Calculated properties

hybrid DFT (HSE06) run on Al6 Cu2 Ru1 (P-3m1, No. 164) finished: density of states within about 0.4 eV of the Fermi level = 0.322 states/eV per atom
r²SCAN+rVV10 run on Al1 Ga1 Ni12 Ti2 (I4/mmm, No. 139) finished: volume = 11.1 Å³/atom
hybrid DFT (HSE06) run on Cl6 K1 Li1 Pd1 (P312, No. 149) finished: computed widest gap near the Fermi level = 2.866 eV, computed gap between filled and empty levels = 2.866 eV
DFT (PBEsol) run on Ba1 Co1 Ge2 Rh1 (I-4m2, No. 119) finished: formation energy = -0.56 eV/atom
DFT (PBEsol) run on Au3 Ba8 Cu3 Zn2 (Fmm2, No. 42) finished: density of states within about 0.4 eV of the Fermi level = 0.756 states/eV per atom, energy of mixing from Ba4Au3Zn and Ba4Cu3Zn in the Pmm2 structure = -4.463 meV/atom
SOGGA run on WRh3 (C2/m), neutral W-on-Rh antisite (site 2 of 3), 32-atom cell, Rh-rich (remark: doubtful: it includes the strain energy of another functional's geometry) finished: formation energy = 1.68 eV
DFT (PBEsol) run on Ag1 Au4 Pd4(100) slab (I4/mmm, No. 139), film thickness 12.7 Å finished: computed band gap = 0.00 eV
BEEF-vdW run on Al3 Ti2 Zn1(10-10) slab (P63/mmc, No. 194), film thickness 8.9 Å (remark: doubtful: it includes the strain energy of another functional's geometry) finished: surface energy = 1.73 J/m2
hybrid DFT (HSE06) run on Bi2 Mg1 Sr2(110) slab (Cmc21, No. 36), film thickness 9.4 Å finished: electron affinity = 2.45 eV
DFT (r2SCAN) run on Au3 Ca4 Sb1 (I4/mmm, No. 139), Ag on the Au site (Ag_Au) (14-fold site), 1 out of 12 finished: density of states within about 0.4 eV of the Fermi level = 0.431 states/eV per atom
DFT (r2SCAN) run on Al5S8 (F-43m), C substituting for S (3-fold site), 1 in 32 finished: substitution energy = 0.86 eV
vdW-DF2 run on Ag1 K1 Se1 (P4/nmm, No. 129) finished: shear modulus (Hill average) = 11.03 GPa, Young's modulus (Hill average) = 28.96 GPa, elastic constant C11 = 41.73 GPa, elastic constant C12 = 13.09 GPa, elastic constant C13 = 20.32 GPa, elastic constant C33 = 42.62 GPa